* BaO6SrTiZr [#25], uniaxial strain ∥ [001]: +1.5%, transverse dimensions constant: vdW-DF-C09 (remark: doubtful) hole mass (harmonic mean over directions) 1.261 m_e
* MoS2Se2W [#187], +0.5% (0001) biaxial strain: r²SCAN+D3(BJ) lowest optical phonon at the zone centre (negative if imaginary) 28.04 cm⁻¹
* GeHfO4 [#65]: PBE formation energy -2.52 eV/atom
* CrHfO4 [#14]: PBE+U formation energy -2.98 eV/atom
* AlLa2O6Sc [#148]: BLYP (remark: doubtful) hole mass (harmonic mean over directions) 1.049 m_e
* ordered Zr0.5Ti0.5Se2 [#10], (100) biaxial strain, ε∥ = +1%, ε⊥ = 0: r²SCAN (remark: doubtful) density of states within about 0.2 eV of the Fermi level 0.109 states/eV per atom
* Mo2S7SeSn2 [#156]: PBE+D3(BJ) density 5.131 g/cm³, mean distance to the nearest neighbour 2.514 Å, lattice constant a 3.373 Å, mean distance from the Sn site to its 6 nearest neighbours 2.584 Å
* Al2BaHfO6 [#123], 7.5 GPa: HSE06@PBE calculated smallest direct gap 4.386 eV